First-principles data

Si0.68Al0.19Zr0.13Ox glass | r²SCAN+rVV10 (remark: a learned potential made the glass; the cells have voids) | volumetric mass density: 2.69 g cm⁻³
indium zinc tin oxide glass (In0.75Zn0.19Sn0.06O1.435) | r²SCAN+rVV10 (remark: a learned potential made the glass; this method failed its lab check; its conductivities tend to be low) | κ_AF at 600 K: 0.896 W/m-K